## S2 Te1 Zn3 (I2$_1$2$_1$2$_1$, #24)
TM results
computed smallest direct gap: 1.258 eV